First-principles data

Within harmonic transition-state theory on r2SCAN+rVV10//rev-vdW-DF2, Mo(N(CH3)2)4* dissociation to Mo(CH3NCH2)(N(CH3)2)3* + H* on the Mo(110) slab with a pre-existing C adlayer of 9.1 atoms per nm² (cell cross-section 1.75 nm^2) (remark: the same calculation in rev-vdW-DF2 missed its lab check on clean surfaces' barriers; the surface itself rearranges; the layer rearranges into a lower form than its reference; it may split as it lands; the layer has a lower arrangement that the search missed; counts from the reactant's rearranged layer; may include a further rebuilding of the surface) is found to have a log10 of the forward rate constant in s⁻¹ at 200 °C of 4.7, a log10 of the forward rate constant in s⁻¹ at 300 °C of 6.1 and a log10 of the forward rate constant in s⁻¹ at 400 °C of 7.1.
Within harmonic transition-state theory on r2SCAN+rVV10//rev-vdW-DF2, the splitting of cyclo[CH(SiI2)CHCHCHCH] into cyclo[CH(SiI)CHCHCHCH] and atomic iodine on silicon-terminated tetragonal MoSi2(112) (all species adsorbed) (remark: the same calculation in rev-vdW-DF2 missed its lab check on barriers; the surface itself rearranges) is found to have a log10 of the forward rate constant in s⁻¹ at 200 °C of 7.1, a log10 of the forward rate constant in s⁻¹ at 300 °C of 8.0, a log10 of the forward rate constant in s⁻¹ at 400 °C of 8.7 and a 300 °C reverse rate constant per site at unit coverages, log10(k/s⁻¹) of 4.7.
Within DD-r2SCAN, interstitial C in monoclinic ZrO2 in P21/c (in its lowest form at each charge) (remark: not checked against measurements) is found to have a defect relaxation volume in charge state +4 at E_F = E_VBM of 17.1 Å3, a charge-state +4 relaxation volume, Fermi level pinned to the conduction band edge of 18.3 Å3, a strain derivative of the defect formation energy, dE_f/dε, for biaxial tension in the (001) plane, q = +4, E_F at the VBM of 38 meV/% and a formation energy strain slope, uniaxial tension ∥ [100], q = +4, E_F − E_VBM = 0 of -69 meV/%.
Within DD-PBE0 on HSE06 geometries, P substituting for Si paired with O substituting for N in beta-Si3N4 in P6_3/m, No. 176 (charge +1, spin 1/2, on the N site with 3 Si at a mean 1.73 Å, about Cs symmetry, nucleus: Si with 4 N at 1.70 to 1.78 Å, 2.89 Å from the atom with the most spin, mean of 2 alike) (remark: this charge is never the stable one; the isotropic part lacks core polarization) is found to have a ²⁹Si Fermi contact term of 3.40 MHz and a ²⁹Si anisotropic HFCC A_aniso (A∥ = A_iso + 2A_aniso) of -0.47 MHz.
Interstitial Fe paired with Al at a substitutional site in diamond cubic Si (ground-state configuration in each charge state) was studied in HSE06, where its P_min (q = 0), lowest principal value of the elastic dipole tensor P_ij (P > 0 for expansion) equals 4.6 eV, its intermediate eigenvalue of the elastic dipole tensor in charge state 0 (positive for lattice expansion) equals 5.5 eV and its largest principal value of the elastic dipole tensor in charge state 0 (positive for lattice expansion) equals 7.0 eV.
Within r²SCAN, cubic Al in Fm-3m, No. 225 (under equibiaxial tensile strain in the (111) plane, relaxed along the normal) (remark: not checked against measurements) is found to have an ideal biaxial strength (first maximum of the true stress) of 8.43 GPa, a biaxial engineering strain ε_peak corresponding to the peak stress of 12 % and a theoretical strength as a fraction of the biaxial elastic modulus of 0.049.
Within r2SCAN + Kubo-Greenwood on PBEsol geometries, P randomly substituted for Cu in cubic Cu in Fm-3m, No. 225 (mean over directions with stationary atoms, 12.0 defects for every 100 sites of the host lattice) (remark: not checked against measurements) is found to have a residual electrical resistivity of 67.2 μΩ-cm and a ρ_res/c (c = defect concentration) of 5.6 μΩ cm per % of sites.
Within ωB97M-V//ωB97X-D3(BJ), the gas-phase dissociation n-C3F7OCF=CF2⁺ → CF3CF2CFOCFCF2⁺ + F (parent molecule: perfluoro(propyl vinyl ether)) (remark: not checked against measurements) is found to have a dissociation energy (T = 0 K) of 3.85 eV.
Within r2SCAN+rVV10//rev-vdW-DF2, solid Ga3(NMe2)3H6 (molecular crystal, space group P21/c, 4 formula units per primitive cell) (remark: the same calculation in rev-vdW-DF2 missed its lab check on differences between like compounds; melting and decomposition are ignored) is found to have a vapour pressure at 25 °C expressed as log₁₀(p/Pa) of -1.0, a vapour pressure at 75 °C expressed as log₁₀(p/Pa) of 1.2, a vapour pressure at 125 °C expressed as log₁₀(p/Pa) of 2.9 and a sublimation temperature at 1 Torr vapor pressure of 373 K.
An In atom (bonded to 5 O; 2.75 Å from the defect) at interstitial H (charge +1; as a hydroxyl; nearest metals In at 2.7 Å, In at 2.8 Å, In at 3.1 Å, In at 3.2 Å and In at 3.2 Å) in amorphous In2O3 (a-In2O3) was studied in LAK on r2SCAN geometries (remark: such values missed their lab check, which had only other elements; a learned potential made the glass; includes a lasting rearrangement of the glass), where its quadrupole coupling constant C_Q of ¹¹⁵In equals -205 MHz.
the reaction NbCp(CO)4(g) + Si2H6(g) → NbSi2(s) + 5/3 CH3CCH(g) + 4 CO(g) + 13/6 H2(g) was studied in RPBE//rev-vdW-DF2 (remark: this method missed its lab check, putting depositions too far uphill), where its electronic energy change of the reaction, ΔE equals 3.52 eV, its reaction free energy ΔG(T = 200 °C, p_i = 1 bar for each gas) equals -0.62 eV, its reaction free energy ΔG(T = 300 °C, p_i = 1 bar for each gas) equals -1.42 eV and its reaction free energy ΔG(T = 400 °C, p_i = 1 bar for each gas) equals -2.21 eV.
A Zn atom (neighbours O at 1.89, 1.95, 1.97 and 2.02 Å; nearest metal In at 2.99 Å) in a-InGaZnO (In:Ga:Zn = 2:1:1) (no defects, quench #5) was studied in r2SCAN ΔSCF (remark: not checked against measurements; a learned potential made the glass), where its Zn 2p core-level shift (CLS) from the mean Zn binding energy in the pristine film equals 0.15 eV.